Calculated properties

formula & space group & theory & calculated bandgap [eV] & observed \\
\hline
RhCu6La7O21 & R-3 & HSE & 1.16 & - \\
T-yttrium tantalate & I41/a & HSE & 6.09 & YTaO4 (phase not stated): optical gap = 5.2 eV (luminescence excitation spectrum) \\
VO5BH2 & P-1 & r2SCAN+U+rVV10 & 2.68 & - \\
Au3W8Ti4 & I4mm & r²SCAN & 0.00 & - \\